Computed values

## tetragonal Ag$_{2}$HgGeS$_{4}$ in I$\bar{4}$2m, -1% (001) biaxial strain
mBEEF results
energy relative to the unstrained structure: 1.080 meV/atom
average in-plane stress (tensile positive): -0.664 GPa

## Mg2Hg2Se3Te in R3m, +1% biaxial strain in the (11-20) plane
PBEsol results
energy relative to the unstrained structure: 1.205 meV/atom
average in-plane stress (tensile positive): 0.675 GPa

## open-framework Si (Si24), -1% (010) biaxial strain
SCAN+rVV10 results
energy relative to the unstrained structure: 2.667 meV/atom
average in-plane stress (tensile positive): -1.959 GPa

## rhombohedral Ga$_{5}$PAsSb$_{3}$ in R3m, +1.6% (10$\bar{1}$0) biaxial strain
r2SCAN0+SOC results
energy relative to the unstrained structure: 6.152 meV/atom
average in-plane stress (tensile positive): 2.354 GPa

## ScGa2AlN4 in Amm2, +1.5% uniaxial strain along [100]
PBEsol results
energy relative to the unstrained structure: 1.789 meV/atom
uniaxial stress σ (positive in tension): 3.393 GPa

## orthorhombic Zn$_{2}$PN$_{3}$ in Cmc2$_{1}$, [100] axis strained by +2%, remaining dimensions unchanged
PET-OMat-S (machine-learned potential) results
energy relative to the unstrained structure: 3.922 meV/atom
uniaxial stress σ (positive in tension): 5.758 GPa

## tetragonal MgZnGeS$_{4}$ in I$\bar{4}$, uniaxial [110] strain of -2.4%
r2SCAN+SOC results
energy relative to the unstrained structure: 2.784 meV/atom
uniaxial stress σ (positive in tension): -1.726 GPa

## CsRb2KS2 in P-4m2, +1.2% uniaxial strain along [100]
PBEsol results
energy relative to the unstrained structure: 0.300 meV/atom
uniaxial stress σ (positive in tension): 0.212 GPa

## orthorhombic Al$_{4}$CO$_{4}$ in Cmc2$_{1}$, uniaxial [010] strain of +1%
PET-MAD-S 1.6 (machine-learned potential) results
energy relative to the unstrained structure: 0.478 meV/atom
uniaxial stress σ (positive in tension): 1.256 GPa

## tetragonal AlB$_{2}$N$_{3}$ in I$\bar{4}$m2, +2.25% (110) biaxial strain
r2SCAN results
energy relative to the unstrained structure: 13.06 meV/atom
average in-plane stress (tensile positive): 12.77 GPa

## triclinic Cd$_{4}$Hg$_{2}$S$_{4}$TeSe in P1, +1.5% (001) biaxial strain
LDA results
energy relative to the unstrained structure: 3.207 meV/atom
average in-plane stress (tensile positive): 1.297 GPa

## BiSeO in I4/mmm, +2% uniaxial strain along [001]
r2SCAN results
energy relative to the unstrained structure: 2.457 meV/atom
uniaxial stress σ (positive in tension): 2.018 GPa

## rhombohedral RbScTe$_{2}$ in R$\bar{3}$m, [1$\bar{1}$00] axis strained by +1%, remaining dimensions unchanged
r2SCAN results
energy relative to the unstrained structure: 0.637 meV/atom
uniaxial stress σ (positive in tension): 0.590 GPa

## rocksalt CaO in Fm$\bar{3}$m, -1.6% (111) biaxial strain
rigid-ion Morse (force field) results
energy relative to the unstrained structure: 4.093 meV/atom
average in-plane stress (tensile positive): -3.068 GPa

## 3C-SiC in F$\bar{4}$3m, +1.5% (110) biaxial strain
PBEsol+D3 results
energy relative to the unstrained structure: 8.125 meV/atom
average in-plane stress (tensile positive): 8.098 GPa

## WZ InP, uniaxial [1$\bar{1}$00] strain of +1.5%
PBEsol results
energy relative to the unstrained structure: 1.468 meV/atom
uniaxial stress σ (positive in tension): 1.321 GPa

## tetragonal Al$_{3}$As$_{2}$Sb in I$\bar{4}$m2, +0.75% (110) biaxial strain
r2SCAN results
energy relative to the unstrained structure: 0.926 meV/atom
average in-plane stress (tensile positive): 0.790 GPa

## RbCrF6 in R-3, -3.6% biaxial strain in the (0001) plane
MACE-MPA-0 (machine-learned potential) results
remark: doubtful
energy relative to the unstrained structure: 7.713 meV/atom
average in-plane stress (tensile positive): -1.697 GPa

## 2H-WTe$_{2}$, +0.8% (0001) biaxial strain
LDA results
energy relative to the unstrained structure: 1.711 meV/atom
average in-plane stress (tensile positive): 1.410 GPa

## monoclinic InAlSTe in Pm, -0.5% (001) biaxial strain
PET-OMAD-S+D3(BJ) (machine-learned potential) results
remark: doubtful: it relaxed to a cell whose proportions differ from the given one's by over 8%
energy relative to the unstrained structure: 0.228 meV/atom
average in-plane stress (tensile positive): -0.318 GPa

## Hf2AlSi2 in Immm, -1.6% biaxial strain in the (010) plane
PET-MAD-S 1.6 (machine-learned potential) results
energy relative to the unstrained structure: 6.920 meV/atom
average in-plane stress (tensile positive): -4.233 GPa

## Cd4MgS4Se in R3m, +1.6% biaxial strain in the (11-20) plane
PBEsol+D3 results
energy relative to the unstrained structure: 3.453 meV/atom
average in-plane stress (tensile positive): 1.454 GPa

## B3 BeTe, +2.25% shear, axes [110] and [001]
GFN1-xTB (tight binding) results
energy relative to the unstrained structure: 2.522 meV/atom
σ$_{shear}$: 1.678 GPa

## Y2C3N6 in C2/m, -4.5% biaxial strain in the (001) plane
PBEsol results
energy relative to the unstrained structure: 29.03 meV/atom
average in-plane stress (tensile positive): -8.901 GPa

## YScIn2N4 in P4/mmm, +3.6% biaxial strain in the (001) plane
MS-PBEl results
energy relative to the unstrained structure: 27.00 meV/atom
average in-plane stress (tensile positive): 9.159 GPa

## orthorhombic BaSi$_{2}$, uniaxial [010] strain of -1%
r2SCAN results
energy relative to the unstrained structure: 0.500 meV/atom
uniaxial stress σ (positive in tension): -0.537 GPa

## Pb4SnSTe4 in R-3m, +2% biaxial strain in the (10-10) plane
r2SCAN results
energy relative to the unstrained structure: 5.838 meV/atom
average in-plane stress (tensile positive): 1.411 GPa

## orthorhombic KNa$_{2}$P in Pmmn, +1.5% (001) biaxial strain
LDA results
energy relative to the unstrained structure: 1.194 meV/atom
average in-plane stress (tensile positive): 0.496 GPa

## trigonal CaMn$_{2}$P$_{2}$ in P$\bar{3}$m1, uniaxial [0001] strain of +1.5%
HISS results
remark: doubtful
energy relative to the unstrained structure: 1.312 meV/atom
uniaxial stress σ (positive in tension): 1.391 GPa

## trigonal RbGeSbBr$_{6}$ in P312, [0001] axis strained by +2%, remaining dimensions unchanged
r2SCAN results
energy relative to the unstrained structure: 0.478 meV/atom
uniaxial stress σ (positive in tension): 0.196 GPa

## trigonal Pd$_{2}$In$_{3}$ in P$\bar{3}$m1, -2.4% (0001) biaxial strain
optB86b-vdW results
remark: doubtful: the k-mesh, or the interpolation on it, may be too coarse
energy relative to the unstrained structure: 12.56 meV/atom
average in-plane stress (tensile positive): -4.372 GPa

## monoclinic Sn$_{3}$SiGe$_{4}$ in Cm, [001] axis strained by +3%, remaining dimensions unchanged
PET-OMat-S (machine-learned potential) results
energy relative to the unstrained structure: 6.273 meV/atom
uniaxial stress σ (positive in tension): 2.366 GPa